r2SCAN + T-matrix gives interstitial Li in rutile SnO2 in P42/mnm (charge +1) (remark: not checked against measurements; the defect's scattering is probably a little low; a charged defect's resonance can depend on the cell's size) a lowest phonon scattering resonance frequency (sharp or broad) from phase-shift analysis of 2.6 THz. PBEsol ΔSCF on r2SCAN+rVV10 geometries gives a Hf atom (in C12H27HfO3; bonded to 3 O, and to 2 O of the surface) of reacted Hf(OtBu)4 (split into C12H27HfO3 (on O) and C4H9O (on Mo)) on (110) surface of molybdenum with a 2×1 superstructure of oxygen in threefold hollows at half-monolayer coverage (coverage 0.55 per nm²) (remark: its lab check passed, but had no case like this; its calibration, in a metal, may not carry over; other products may be lower; less sure for a transition metal in a compound) a Hf 4f7/2 core-level binding energy relative to E$_{F}$ (calibrated against one experimental peak) of 15.62 eV.